First-principles data

We ran r2SCAN meta-GGA on Hg3Zn3SeTe5 (#156) (+0.5% biaxial strain in the (0001) plane) and found that its volume is 31.2 Å³ per atom.
When L12 NbRu3 (at 7.5 GPa) is calculated with DFT (PBEsol), the density of states within about 0.2 eV of the Fermi level is 1.052 states/eV per atom, the mean Fermi velocity is 5.132 10⁵ m/s, the shear modulus (Hill average) is 153.9 GPa, the Young's modulus (Hill average) is 399.1 GPa, the elastic constant C11 is 462.5 GPa and the elastic constant C12 is 258.9 GPa.